Computed values

Task: estimate the r2SCAN result for B2 RuZr(110) (Pm3̄m, cubic) (18.3 Å film).
Answer: DOS within ~0.2 eV of EF 0.482 states/eV per atom